Calculated properties

r²SCAN predicts that an In atom (bonded to 6 O; to 5 O without the defect; 2.62 Å from the defect) at interstitial H (charge -1; as a hydroxyl; nearest metals In at 2.6 Å, In at 2.6 Å, In at 3.2 Å, Ga at 3.3 Å and Zn at 3.7 Å) in amorphous indium gallium zinc oxide with an atomic ratio of In:Ga:Zn = 3:1:1 (remark: such values missed their lab check, which had only other elements; a learned potential made the glass; metals trap two of the electrons, and in HSE06 such forms are almost never as stable as charge +1) has a quadrupole coupling constant C_Q of ¹¹⁵In of -270 MHz and a η (EFG) of 0.89.
HSE06 on r²SCAN geometries gives an In atom (bonded to 6 O; 3.25 Å from the defect) at an O vacancy (charge 0; the missing O was bonded to 1 In and 2 Ga; nearest metals Ga at 2.0 Å, In at 2.1 Å, Ga at 2.3 Å, In at 2.4 Å and In at 3.2 Å) in amorphous In-Ga oxide (In:Ga = 2:1) (remark: such values missed their lab check, which had only other elements; a learned potential made the glass) a quadrupole coupling constant C_Q of ¹¹⁵In of 198 MHz.
HSE06 on r²SCAN geometries predicts that an In atom (bonded to 5 O; 3.76 Å from the defect) at an O vacancy (charge +2; the missing O was bonded to 2 Ga and 2 Zn; nearest metals Ga at 2.1 Å, Zn at 2.2 Å, Zn at 2.3 Å, Ga at 2.3 Å and In at 3.4 Å) in amorphous InGaZnO4 (cooled at 3 K/ps) (remark: such values missed their lab check, which had only other elements; a learned potential made the glass) has a quadrupole coupling constant C_Q of ¹¹⁵In of -295 MHz.
LAK on r²SCAN geometries gives an In atom (bonded to 5 O; 3.66 Å from the defect) at interstitial H (charge -1; as a hydroxyl; nearest metals In at 2.4 Å, Zn at 2.5 Å, Zn at 2.6 Å, Zn at 2.8 Å and Zn at 2.9 Å) in amorphous In-Zn oxide (In:Zn = 1:3) (remark: such values missed their lab check, which had only other elements; a learned potential made the glass; it may ionize in a larger cell; metals trap two of the electrons, and in HSE06 such forms are almost never as stable as charge +1; includes a lasting rearrangement of the glass) a quadrupole coupling constant C_Q of ¹¹⁵In of 133 MHz.
r²SCAN gives an In atom (bonded to 5 O at 1.99 to 2.23 Å) in In-Zn-O in the amorphous phase (In:Zn at. ratio 1:1) (quenched structure 1, no defects) (remark: such values missed their lab check, which had only other elements; a learned potential made the glass) a quadrupole coupling constant C_Q of ¹¹⁵In of -258 MHz and a η (EFG) of 0.11.
r²SCAN gives an In atom (with a share of the trapped electrons; neighbours O at 2.12, 2.21, 2.22, 2.23 and 2.23 Å; nearest metal Zn at 2.91 Å; 2.06 Å from the defect) at an O vacancy (charge 0; the missing O was bonded to 2 In and 1 Zn; nearest metals In at 1.4 Å, In at 2.1 Å, Zn at 2.2 Å, In at 3.2 Å and Zn at 3.3 Å) in amorphous indium gallium zinc oxide with an atomic ratio of In:Ga:Zn = 5:1:3 (remark: such values missed their lab check, which had only other elements; a learned potential made the glass; the sign means little, as η is near 1) a quadrupole coupling constant C_Q of ¹¹⁵In of 88 MHz and a η (EFG) of 0.95.
r²SCAN gives an In atom (bonded to 6 O; 3.81 Å from the defect) at interstitial H (charge -1; as a hydroxyl; nearest metals In at 2.6 Å, Ga at 2.7 Å, In at 2.7 Å, In at 2.7 Å and In at 2.8 Å) in amorphous In-Ga-Zn oxide (In:Ga:Zn = 10:1:1) (remark: such values missed their lab check, which had only other elements; a learned potential made the glass; it may ionize in a larger cell; metals trap two of the electrons, and in HSE06 such forms are almost never as stable as charge +1) a quadrupole coupling constant C_Q of ¹¹⁵In of 200 MHz and a η (EFG) of 0.55.
HSE06 on r²SCAN geometries gives an In atom (with a share of the trapped electrons; neighbours O at 2.12, 2.15, 2.28, 2.28 and 2.44 Å; nearest metal In at 3.09 Å; 2.09 Å from the defect) at an O vacancy (charge 0; the missing O was bonded to 3 In; nearest metals In at 1.7 Å, In at 2.1 Å, In at 2.3 Å, In at 3.3 Å and In at 4.0 Å) in a-In2O3 (remark: such values missed their lab check, which had only other elements; a learned potential made the glass; the structure isn't a minimum in HSE06; it may ionize in a larger cell) a quadrupole coupling constant C_Q of ¹¹⁵In of -286 MHz and a η (EFG) of 0.83.
r²SCAN gives an In atom (bonded to 5 O; 3.22 Å from the defect) at an O vacancy (charge 0; the missing O was bonded to 2 In and 2 Zn; nearest metals Zn at 1.7 Å, In at 2.0 Å, Zn at 2.3 Å, In at 2.5 Å and In at 3.2 Å) in amorphous indium gallium zinc oxide with an atomic ratio of In:Ga:Zn = 3:1:2 (remark: such values missed their lab check, which had only other elements; a learned potential made the glass; it may ionize in a larger cell) a quadrupole coupling constant C_Q of ¹¹⁵In of -307 MHz and a η (EFG) of 0.54.
HSE06 on r²SCAN geometries predicts that an In atom (bonded to 6 O at 2.06 to 2.40 Å) in amorphous In-Ga oxide (In:Ga = 1:1) (defect-free, quenched sample 2) (remark: such values missed their lab check, which had only other elements; a learned potential made the glass) has a quadrupole coupling constant C_Q of ¹¹⁵In of 263 MHz.
HSE06 on r²SCAN geometries gives an In atom (bonded to 5 O; 2.77 Å from the defect) at an O vacancy holding two H (charge 0; as two H on metals; the missing O was bonded to 4 In; nearest metals In at 2.1 Å, In at 2.2 Å, In at 2.7 Å, In at 3.0 Å and In at 3.5 Å) in In-Zn-O in the amorphous phase (In:Zn at. ratio 2:1) (remark: such values missed their lab check, which had only other elements; a learned potential made the glass; the structure isn't a minimum in HSE06) a quadrupole coupling constant C_Q of ¹¹⁵In of 123 MHz.
HSE06 on r²SCAN geometries predicts that an In atom (bonded to 5 O at 2.07 to 2.19 Å) in amorphous indium gallium zinc oxide with an atomic ratio of In:Ga:Zn = 1:1:2 (quenched structure 3, no defects) (remark: such values missed their lab check, which had only other elements; a learned potential made the glass) has a quadrupole coupling constant C_Q of ¹¹⁵In of 282 MHz.
LAK on r²SCAN geometries predicts that an In atom (bonded to 5 O at 2.09 to 2.24 Å) in amorphous indium gallium zinc oxide with an atomic ratio of In:Ga:Zn = 1:2:1 (quenched structure 3, no defects) (remark: such values missed their lab check, which had only other elements; a learned potential made the glass) has a quadrupole coupling constant C_Q of ¹¹⁵In of 215 MHz.
HSE06 on r²SCAN geometries gives an In atom (bonded to 6 O at 2.10 to 2.41 Å) (the lower in coupling of 2 such) in In-Ga-O in the amorphous phase (In:Ga at. ratio 3:1) (quenched structure 4, no defects) (remark: such values missed their lab check, which had only other elements; a learned potential made the glass) a quadrupole coupling constant C_Q of ¹¹⁵In of -145 MHz.
r²SCAN gives an In atom (with a share of the trapped electrons; neighbours O at 2.11, 2.15, 2.27 and 2.45 Å; nearest metal Ga at 2.71 Å; 1.77 Å from the defect) at an O vacancy holding one H (charge -1; as H on metal; the missing O was bonded to 1 In, 1 Ga and 1 Zn; nearest metals Ga at 1.4 Å, In at 1.8 Å, Zn at 2.2 Å, In at 3.2 Å and Zn at 3.3 Å) in amorphous In-Ga-Zn oxide (In:Ga:Zn = 4:2:3) (remark: such values missed their lab check, which had only other elements; a learned potential made the glass; it may ionize in a larger cell; metals trap two of the electrons, and in HSE06 such forms are almost never as stable as charge +1) a quadrupole coupling constant C_Q of ¹¹⁵In of -389 MHz and a η (EFG) of 0.20.
HSE06 on r²SCAN geometries gives an In atom (bonded to 5 O at 2.10 to 2.23 Å) in amorphous indium gallium zinc oxide with an atomic ratio of In:Ga:Zn = 2:1:1 (quenched structure 1, no defects) (remark: such values missed their lab check, which had only other elements; a learned potential made the glass; the sign means little, as η is near 1) a quadrupole coupling constant C_Q of ¹¹⁵In of 45 MHz.
LAK on r²SCAN geometries predicts that an In atom (bonded to 4 O; to 5 O without the defect; 2.49 Å from the defect) at an O vacancy (charge +2; the missing O was bonded to 3 In and 1 Ga; nearest metals Ga at 1.6 Å, In at 2.1 Å, In at 2.5 Å, In at 2.8 Å and In at 3.3 Å) in amorphous indium gallium zinc oxide with an atomic ratio of In:Ga:Zn = 4:1:1 (remark: such values missed their lab check, which had only other elements; a learned potential made the glass) has a quadrupole coupling constant C_Q of ¹¹⁵In of 355 MHz.
HSE06 on r²SCAN geometries predicts that an In atom (bonded to 5 O; 3.73 Å from the defect) at interstitial H (charge -1; as H on metal; nearest metals Zn at 1.8 Å, In at 1.9 Å, Zn at 2.4 Å, In at 3.3 Å and Zn at 3.4 Å) in amorphous indium gallium zinc oxide with an atomic ratio of In:Ga:Zn = 2:1:2 (remark: such values missed their lab check, which had only other elements; a learned potential made the glass; usually not the lowest form at this charge) has a quadrupole coupling constant C_Q of ¹¹⁵In of 173 MHz.
r²SCAN with semicore states predicts that an In atom (bonded to 5 O at 2.07 to 2.37 Å) in In-Ga-O in the amorphous phase (In:Ga at. ratio 1:5) (quenched structure 1, no defects) (remark: such values missed their lab check, which had only other elements; a learned potential made the glass) has a quadrupole coupling constant C_Q of ¹¹⁵In of 437 MHz.
LAK on r²SCAN geometries predicts that an In atom (bonded to 6 O; 2.58 Å from the defect) at interstitial H (charge +1; as a hydroxyl; nearest metals Zn at 2.2 Å, Zn at 2.5 Å, In at 2.6 Å, In at 2.7 Å and Ga at 2.9 Å) in amorphous indium gallium zinc oxide with an atomic ratio of In:Ga:Zn = 5:1:6 (remark: such values missed their lab check, which had only other elements; a learned potential made the glass) has a quadrupole coupling constant C_Q of ¹¹⁵In of -186 MHz.
LAK on r²SCAN geometries gives an In atom (neighbours O at 2.04, 2.15, 2.16, 2.23 and 2.38 Å; nearest metal Zn at 3.08 Å; 2.85 Å from the defect) at interstitial H (charge +1; as a hydroxyl; nearest metals In at 2.5 Å, Zn at 2.5 Å, Zn at 2.5 Å, Zn at 2.7 Å and In at 2.8 Å) in amorphous indium gallium zinc oxide with an atomic ratio of In:Ga:Zn = 1:1:4 (remark: such values missed their lab check, which had only other elements; a learned potential made the glass; includes a lasting rearrangement of the glass) a quadrupole coupling constant C_Q of ¹¹⁵In of 358 MHz and a η (EFG) of 0.48.
r²SCAN gives an In atom (with a share of the trapped electrons; neighbours O at 2.21, 2.24, 2.27, 2.37, 2.39 and 2.41 Å; nearest metal In at 2.86 Å; 3.55 Å from the defect) at an O vacancy holding one H (charge -1; as H on metal; the missing O was bonded to 2 In and 1 Zn; nearest metals In at 2.0 Å, Zn at 2.3 Å, In at 2.5 Å, Ga at 2.8 Å and Ga at 3.4 Å) in amorphous In-Ga-Zn oxide (In:Ga:Zn = 3:2:1) (remark: such values missed their lab check, which had only other elements; a learned potential made the glass; it may ionize in a larger cell; metals trap two of the electrons, and in HSE06 such forms are almost never as stable as charge +1; the sign means little, as η is near 1) a quadrupole coupling constant C_Q of ¹¹⁵In of 144 MHz and a η (EFG) of 0.90.